Simulation summary

Q: What does SCAN+rVV10 give for ZrTe2 (space group R-3m)?
A: The density of states within about 0.2 eV of the Fermi level is 0.235 states/eV per atom and the mean Fermi velocity is 4.497 10⁵ m/s.